r²SCAN run on V3Co7 (space group C2/m), (100) surface, 18.6 Å film finished: nearest-neighbor distance averaged over all atoms = 2.373 Å, slab thickness between the outermost nuclei = 17.05 Å, minimum interatomic distance = 2.244 Å
MACE-MPA-0 (machine-learned potential) run on MnFeIr2Co2Ga2 (space group P-4m2, tetragonal), Ti_{Mn}, 1 in 4 finished: ΔE_sub = -1.23 eV
r²SCAN run on AlB2As3 (space group I-4m2, tetragonal) finished: mean atomic volume = 16.5 A^3/atom
GGA-PBEsol run on Fe2CoNi4 (space group R3m, rhombohedral) finished: unit cell dimension a = 2.458 Å, lattice constant c = 42.49 Å
TM run on KRhTe2 (space group P-3m1, trigonal), (10-10)-oriented surface, 10.6 Å film finished: valence band maximum below the vacuum level = 4.01 eV
HSE run on Cu2ZnSiS2Se2 (space group P1, triclinic) finished: theoretical Eg = 2.10 eV
BLYP run on Ti3NbC2N2 (space group Pm, monoclinic), Nb_{Ti} (q = 0) (site 2 of 4), 32-atom cell, from the pure elements (remark: doubtful: it includes the strain energy of another functional's geometry) finished: defect formation energy = 1.48 eV
GGA-PBEsol run on Pt5Zn2Al (space group Pbam, orthorhombic), (100)-oriented surface, 8.1 Å film finished: surface formation energy = 2.09 J m-2